When a nanosheet of hafnium zirconium tantalum sulfide HfZr<sub>2</sub>TaS<sub>8</sub> is calculated with DFT (PBE), the E<sub>vac</sub> − E<sub>F</sub> is 5.45 eV.
When a Ta<sub>W</sub> center in a sheet of tungsten telluride WTe<sub>2</sub> (8.33% Ta) is calculated with DFT (PBEsol), the E<sub>vac</sub> − E<sub>F</sub> is 4.92 eV.
When the (111) surface of Nb in Im-3m (17.9 Å film) is calculated with DFT (r2SCAN), the E<sub>vac</sub> − E<sub>F</sub> is 3.86 eV. As measured, the (111) surface of Nb (Im-3m) has a work function of 4.36 eV (bcc, single crystal, (111) face).
We ran PBE+D3 on the (11-20) surface of AlB<sub>2</sub>P<sub>3</sub> in P3m1 (5.1 Å film) and found that its E<sub>vac</sub> − E<sub>F</sub> is 5.31 eV.
When the (11-20) surface of titanium molybdenum carbide TiMoC in P3m1 (7.5 Å film) is calculated with DFT (PBE), the E<sub>vac</sub> − E<sub>F</sub> is 3.53 eV.
We ran DFT (PBE) on a nanosheet of tantalum niobium palladium sulfide TaNbPdS<sub>6</sub> and found that its E<sub>vac</sub> − E<sub>F</sub> is 5.53 eV.
When the (11-20) surface of WC-type NbN in P-6m2 (7.3 Å film) is calculated with DFT (LDA), the E<sub>vac</sub> − E<sub>F</sub> is 4.33 eV. When NbN (phase not stated) is measured, the work function is 3.92 eV.
We ran DFT (LDA) on the (100) surface of Mg-W compound MgW in Cmmm (8.4 Å film) and found that its E<sub>vac</sub> − E<sub>F</sub> is 3.25 eV.